formula & space group & functional & remark & result \\
\hline
MgRh₄B₄ & P4₂/nmc & DFT-r2SCAN & - & average atomic basin volume of magnesium from Bader analysis 5.8 Å3; average atomic basin volume of rhodium from Bader analysis 15.8 Å3; average atomic basin volume of boron from Bader analysis 7.9 Å3 \\
Y4FeAl & C2/m & DFT-r2SCAN & metallic, and in good metals electrons carry most of the heat & B/G 2.61; longitudinal sound velocity 3.95 km s⁻¹; transverse elastic wave velocity vt 1.99 km s⁻¹; average acoustic velocity 2.23 km s⁻¹; Debye temperature 223 K; minimal lattice thermal conductivity (k_min) 0.50 W m-1 K-1 \\